| formula | space group | functional | remark | E$_{f}$ [eV per atom] | experiment |
|---|---|---|---|---|---|
| HfSn$_{2}$GeO$_{8}$ | Cmmm | LDA | - | -2.44 | - |
| Zn$_{3}$Te$_{2}$Se | Immm | PBEsol | - | -0.23 | - |
| La$_{2}$In$_{2}$O$_{2}$Se$_{3}$S | Pmc2$_{1}$ | PBEsol | - | -1.72 | - |
| In$_{5}$AlN$_{3}$P$_{3}$ | P3m1 | LAK | doubtful: it includes the strain energy of another functional's geometry | -0.27 | - |
| SrUO$_{4}$ | R$\bar{3}$m | N12 | - | -3.15 | formation enthalpy -1989.6 kJ/mol (α, 298.15 K, critically selected value from earlier measurements) |
| RbHgAuS$_{2}$ | Cmme | HSE06 | - | -0.58 | - |
| Pb$_{3}$MgSe$_{4}$ | R$\bar{3}$m | LDA | doubtful: it includes the strain energy of another functional's geometry | -0.75 | - |
| InPS$_{3}$ | Immm | SevenNet-l3i5 (machine-learned potential) | - | -0.26 | - |